Computed values

According to HISS, O interstitial in low-density amorphous InGaZnO4 (5.53 g/cm³) (site whose relaxed q = 0 state is a peroxy group, bonds in Å: first O to Ga 1.87 and Zn 1.95, second O to Zn 1.96 and 2.19) (remark: a learned potential made the glass; not checked against measurements, and a related check on crystals missed; a single hole may be bound too weakly; one site in one model) has a trap depth Ec − Et (-1/-2) of 2.14 eV and a trap level Et − Ev (-1/-2) of 1.42 eV.